Hf2Ni2Sn (1 0 0) surface [P42/mnm], 3.5 Å film; r²SCAN+rVV10; calculated band gap: 0.00 eV